{"formula": "HfSiC2", "sg": "R3m", "xc": "WC", "remark": "doubtful: it includes the strain energy of another functional's geometry", "formation energy from the elements [eV per atom]": 0.0}
{"formula": "YAlN2", "sg": "P3m1", "xc": "GGA-PBE", "lowest optical phonon frequency at Γ (imaginary shown as negative) [1/cm]": 169.3, "average ε∞": 6.177, "long-wavelength refractive index n∞ averaged over polarisation directions": 2.485, "birefringence Δn (ne − no)": -0.138}
{"formula": "InBNP", "sg": "Amm2", "xc": "r2SCAN+rVV10", "calculated density [g/cm³]": 4.179, "mean distance to the closest neighbouring atom [Å]": 1.902, "lattice parameter along the a axis [Å]": 5.694, "cell length b [Å]": 3.289, "c-axis length [Å]": 21.72, "mean first-shell distance at the In site [Å]": 2.016}
{"formula": "GaInAsSb", "sg": "P3m1", "xc": "HSE", "calculated smallest direct gap [eV]": 0.378}
{"formula": "Al2PAs", "sg": "Pm", "case": "-0.8% uniaxial strain along [010]", "xc": "GGA-PBE", "ε(0)": 11}
{"formula": "Ga2BN3", "sg": "R3", "xc": "HSE", "calculated smallest direct gap [eV]": 3.954}
{"formula": "ordered Ba0.5Ca0.5F2", "sg": "R-3m", "xc": "GGA-PBE", "calculated E_gap [eV]": 6.4}
{"formula": "Ba3HfTi2O9", "sg": "P4mm", "case": "-2% uniaxial strain parallel to [001]", "xc": "r2SCAN+rVV10", "volume per atom [A^3/atom]": 13}
{"formula": "ZnCd5Te6", "sg": "P31m", "case": "-1% biaxial strain in the (0001) plane", "xc": "PBEsol+D3", "calculated smallest direct gap [eV]": 0.636}
{"formula": "ordered NbAs0.5P0.5", "sg": "Imm2", "xc": "GGA-PBE", "remark": "doubtful", "mean density of states in a window of roughly ±0.2 eV centred on EF [states/eV per atom]": 0.172, "Fermi-surface average of vF [10⁵ m/s]": 3.120}
{"formula": "ordered SnS0.6Se1.4", "sg": "Cm", "case": "+6.75% [010]/[100] shear strain", "xc": "HSE06@PBE", "calculated E_gap [eV]": 0.9}
{"formula": "BaYSiH", "sg": "P-6m2", "xc": "PET-OMat-S (machine-learned potential)", "remark": "without LO-TO splitting", "maximum zone-center phonon frequency (no LO-TO splitting) [1/cm]": 679}
{"formula": "InSbSe2Te", "sg": "R3m", "xc": "SevenNet-0+D3(BJ) (machine-learned potential)", "formation energy from the elements [eV per atom]": -0.3}
{"formula": "ordered As2S1.5Se1.5", "case": "nanosheet, +1% equibiaxial in-plane strain", "xc": "PBE+D4", "remark": "doubtful", "conduction band minimum below the vacuum level [eV]": 4.5}
{"formula": "ordered Mg0.5Zn0.5Cl2", "sg": "C2/m", "xc": "PBE+D3(BJ)", "formation energy from the elements [eV per atom]": -1.6}
{"formula": "PtPdGeSi", "sg": "Pm", "xc": "GGA-PBEsol", "formation energy from the elements [eV per atom]": -0.6}
{"formula": "K3Sb2Cl9", "sg": "P321", "case": "+1.5% biaxial strain in the (0001) plane", "xc": "HSE06@PBE", "calculated smallest direct gap [eV]": 3.448}
{"formula": "CrFeCoNi", "sg": "Pmm2", "xc": "GGA-PBEsol", "mean density of states in a window of roughly ±0.2 eV centred on EF [states/eV per atom]": 0.975, "Fermi-surface average of vF [10⁵ m/s]": 2.729, "spin polarization ratio near the Fermi energy [%]": -3.62, "maximum spin magnetic moment on a single atom [μ_B]": 2.133}
{"formula": "VTa3P4", "sg": "Pmm2", "case": "at the lattice parameters of VMo3P4", "xc": "GGA-PBEsol", "mean density of states in a window of roughly ±0.2 eV centred on EF [states/eV per atom]": 0.197}
{"formula": "ordered Sn0.5Si0.5O2", "sg": "P6_3", "xc": "MACE-MPA-0 (machine-learned potential)", "remark": "without LO-TO splitting", "maximum zone-center phonon frequency (no LO-TO splitting) [1/cm]": 1062}
{"formula": "MnVO4", "sg": "Cmmm", "xc": "LDA", "volume per atom [A^3/atom]": 9}
{"formula": "NbMoN2", "sg": "P-3m1", "xc": "PW91", "mean density of states in a window of roughly ±0.2 eV centred on EF [states/eV per atom]": 0.387, "Fermi-surface average of vF [10⁵ m/s]": 6.107}
{"formula": "ordered Si0.1Ge0.9", "sg": "Imm2", "xc": "GGA-PBEsol", "volume per atom [A^3/atom]": 23}
{"formula": "ordered NiCl1.5Br0.5", "sg": "C2/m", "case": "+3% (001) biaxial strain", "xc": "rev-vdW-DF2", "harmonic average of the effective mass of holes over crystal directions [m₀]": 1.158, "maximum spin magnetic moment on a single atom [μ_B]": 1.435, "elastic strain energy [meV atom⁻¹]": 11.43, "average in-plane stress (tensile positive) [GPa]": 3.089}